Calculated properties

monoclinic HfO2 in P21/c, Lu on Hf's site next to W on Hf's site, charge -1, spin 1, about C1 symmetry, nucleus: Hf with 7 O at 2.04 to 2.24 Å, 3.4 Å from the atom with the most spin by HSE06 (remark: hardly checked against measurements for such a metal; the isotropic part lacks core polarization) -> Hf-177 isotropic HFCC 5.26 MHz, axial part (A∥ − A<sub>iso</sub>)/2 of the ¹⁷⁷Hf hyperfine tensor 0.19 MHz